Calculated properties

Calculations on Ga2AlBP4 in R3m with r2SCAN (remark: without LO-TO splitting) yield a highest-frequency Γ mode without LO–TO splitting of 725 cm-1.